Calculated properties

triclinic C42H24N16Se2 in P-1, triclinic / r2SCAN+D3(BJ) / DOS near EF (about ±0.4 eV): 0.068 states/eV per atom / GH: 5.27 GPa / E_VRH: 13.91 GPa / Voigt-Reuss-Hill Poisson ratio ν_VRH: 0.320
MnFe8Ni3 in Pmmm, at 10 GPa / hybrid DFT (HSE06) / DOS near EF (about ±0.4 eV): 0.253 states/eV per atom / spin polarisation in the vicinity of the Fermi level: -7.29 % / largest atomic spin magnetic moment: 3.841 μ_B
rhombohedral GeSi3C3 in R3m, rhombohedral, at 10 GPa / MS-B86bl / DOS near EF (about ±0.4 eV): 0.188 states/eV per atom
hexagonal Hf3C2Sb in P63/mmc, hexagonal, +1.5% biaxial strain in the (0001) plane / r2SCAN+rVV10 / DOS near EF (about ±0.4 eV): 0.345 states/eV per atom